Computed values

| Compound | Space group | Theory | Result |
|---|---|---|---|
| K6HBr3Cl2 | C2/m | HSE06 | theoretical energy gap 5.03 eV |
| C₁₄H₁₀CuO₄ | P2₁/c | r²SCAN+rVV10 | net spin moment 0.03 μB/atom |
| Sc₄CoAl intermetallic | F4̄3m | r2SCAN | DOS at EF 0.68 per eV per atom |
| Rb₃SnS₃ (rubidium tin sulfide) | C2/m | r²SCAN+rVV10 shifted to the HSE06 gap | n (E ∥ b, λ = 589 nm) 2.08; refractive index at 589 nm for light polarized at 20° to a 2.08; principal refractive index at 589 nm (axis inclined 46° to c) 2.10 |
| AgHf₄S₈ (silver hafnium sulfide) | R3̄m | r2SCAN | main component Vzz of the EFG tensor at Ag -1.78 ×10²¹ V/m²; electric field gradient asymmetry η at the silver nucleus 0.00 |
| TiVO4 | P1 | r²SCAN+U | Bader partial charge averaged over Ti sites 2.41 e; Bader partial charge averaged over V sites 2.23 e; Bader partial charge averaged over O sites -1.16 e |
| La₂Pd₄Al₃Sn intermetallic | P4̄m2 | r2SCAN | N(EF) including spin-orbit coupling 0.61 per eV per atom |
| Ni₂InGa intermetallic | P4/mmm | r2SCAN | magnitude of CQ(In) 64.2 MHz; highest nuclear quadrupole resonance frequency of indium 10.7 MHz; main component Vzz of the EFG tensor at Ga 1.36 ×10²¹ V/m²; electric field gradient asymmetry η at the gallium nucleus 0.00; magnitude of CQ(Ga) 5.63 MHz; highest nuclear quadrupole resonance frequency of gallium 2.81 MHz |
| MgNi₂Al₂ intermetallic | P4/mbm | r2SCAN | Bader partial charge averaged over Mg sites 1.54 e; Bader partial charge averaged over Ni sites -2.26 e; Bader partial charge averaged over Al sites 1.49 e |
| Sn₂TaNbSe₄ (tin tantalum niobium selenide) | P6̄m2 | r2SCAN | position of the reflectivity dip 450 nm; minimum reflectance of the dip 37 % |
| Rb₂KYbF₆ (rubidium potassium ytterbium fluoride) | P2₁/c | r2SCAN | first-neighbor distance r(Yb–F) 2.14 Å; first-neighbor distance r(K–F) 2.59 Å; first-neighbor distance r(Rb–F) 2.80 Å |
| Pd₃Ag₂Au₆ intermetallic | C2/m | r2SCAN | partial DOS of Pd 4d states at EF per eV and Pd atom 0.26; partial DOS of Ag 4d states at EF per eV and Ag atom 0.041; partial DOS of Au 5d states at EF per eV and Au atom 0.066 |